Calculated properties

pyrite-type SiN₂, substitutional vanadium impurity at the silicon site, 1 of 16 replaced by PBEsol -> substitution energy 2.7 eV
monoclinic ZnTiSc₂N (P2/m), Al_Zn defect, 1 of 6 replaced by HSE06 -> substitution energy -0.5 eV
beta-PbO2 (P42/mnm), S substituting for O, 1 in 16 by SCAN+rVV10 (remark: doubtful: it includes the strain energy of another functional's geometry) -> substitution energy 2.3 eV
monoclinic Al₃Nb₂Hf₄C₃ (C2/c), Zn_Al defect (site 2 of 2), 1 of 6 replaced by r2SCAN (remark: doubtful) -> substitution energy 0.6 eV
orthorhombic ZnCdO₂ (Cmmm), Sb_Cd defect, 1 of 8 replaced by r2SCAN (remark: doubtful) -> substitution energy 0.8 eV
monoclinic GaNa₅Ge₂ (P2₁/m), Pb_Ga defect, 1 of 4 replaced by HSE06 -> substitution energy 1.1 eV
tetragonal InZrTe (P4/nmm), I_Te defect, 1 of 8 replaced by SCAN+rVV10 (remark: doubtful: it includes the strain energy of another functional's geometry) -> substitution energy 0.3 eV
rhombohedral PdCa₄O₆ (R3̄c), K_Ca defect (6-fold site), 1 of 16 replaced by MS-B86bl (remark: doubtful: it includes the strain energy of another functional's geometry) -> substitution energy 5.2 eV
orthorhombic Pd₄ScLa₂Si₃ (C222), Ga_Si defect (5-fold site), 1 of 9 replaced by PBEsol -> substitution energy 0.4 eV
tetragonal Al₃GaAs₂Sb₂ (P4̄m2), Si_Ga defect, 1 of 4 replaced by PBEsol+D3 (remark: doubtful: it includes the strain energy of another functional's geometry) -> substitution energy 1.3 eV
hexagonal RhMn₃Nb₂ (P6₃/mmc), Cu_Rh defect, 1 of 6 replaced by PET-MAD-S 1.6 (machine-learned potential) -> substitution energy 1.2 eV
Zn8S5Se3 (Pmm2), Ga substituting for Zn (site 4 of 5), 1 in 16 by N12 (remark: doubtful: it includes the strain energy of another functional's geometry) -> substitution energy 1.5 eV
W4SSe6Te (P3m1), I substituting for Te, 1 in 4 by r2SCAN+D3(BJ) -> substitution energy 1.2 eV
monoclinic Zn₂Cd₂S₃Te (Pm), Cu_Zn defect (next to 3 S and 1 Te), 1 of 8 replaced by LDA -> substitution energy 1.4 eV
ZrNi2Si2 (I4/mmm), Fe substituting for Ni, 1 in 10 by HSE06 -> substitution energy 1.7 eV
chalcopyrite copper gallium sulfide, Sn_Ga defect, 1 of 8 replaced by r2SCAN -> substitution energy 2.1 eV